Computed values

- tetragonal niobium arsenide (NbAs) [I4$_1$md, no. 109], (110) facet, 4.9 Å thick: PBE (remark: doubtful: it includes the strain energy of another functional's geometry) specific surface energy 1.49 J m⁻²
- (100) orthorhombic SnPdCuAg surface [Pmn2$_1$, no. 31], 4.5 Å thick: PBE (remark: doubtful: it includes the strain energy of another functional's geometry) specific surface energy 0.71 J m⁻²
- (010) rhombohedral NbTaC$_2$ surface [R$\bar{3}$m, no. 166], 9.4 Å thick: PET-OMat-S (machine-learned potential) specific surface energy 2.82 J m⁻²
- wurtzite CdS [P63mc], (10-10) surface, 10.9 Å film: SevenNet-l3i5+D3(BJ) (machine-learned potential) specific surface energy 0.49 J m⁻²
- (100) tetragonal Pb$_3$STe$_2$ surface [I4/mmm, no. 139], 4.5 Å thick: MACE-MPA-0 (machine-learned potential) specific surface energy 0.12 J m⁻²
- (11$\bar{2}$0) WC-type tantalum nitride surface, 5.9 Å thick: PBE specific surface energy 3.01 J m⁻²
- tetragonal silicon ditelluride (SiTe$_2$) [I$\bar{4}$2d, no. 122], (110) facet, 20.0 Å thick: PBE (remark: doubtful: it includes the strain energy of another functional's geometry) specific surface energy 0.36 J m⁻²
- orthorhombic nickel monoaluminide (NiAl) [Pmmn, no. 59], (001) facet, 20.4 Å thick: PET-OMat-S (machine-learned potential) specific surface energy 1.20 J m⁻²
- Co [Fm-3m], (111) surface, 10.0 Å film: PBEsol specific surface energy 2.50 J m⁻²; vs experimental value: Co (Fm-3m): mean surface energy 2.282 J/m² (high temperature, near melting point)
- (11$\bar{2}$0) trigonal HgCdSe$_2$ surface [P3m1, no. 156], 4.3 Å thick: PBEsol specific surface energy 0.21 J m⁻²
- Cd2SSe [Pmn21], (100) surface, 4.2 Å film: LDA specific surface energy 0.40 J m⁻²
- (001) rock-salt lead selenide surface, 12.4 Å thick: PBE (remark: doubtful: it includes the strain energy of another functional's geometry) specific surface energy 0.16 J m⁻²
- (100) monoclinic Ti$_2$Hf surface [C2/m, no. 12], 7.3 Å thick: PBEsol specific surface energy 1.88 J m⁻²
- epsilon-HfH2 [I4/mmm], (100) surface, 3.5 Å film: optB88-vdW specific surface energy 1.88 J m⁻²
- (11$\bar{2}$0) rhombohedral PtNi surface [R$\bar{3}$m, no. 166], 6.7 Å thick: MEAM (force field) specific surface energy 2.08 J m⁻²
- (111) vacancy-ordered double perovskite cesium hexachlorostannate surface [Fm$\bar{3}$m, no. 225], 12.4 Å thick: MACE-MPA-0 (machine-learned potential) specific surface energy 0.07 J m⁻²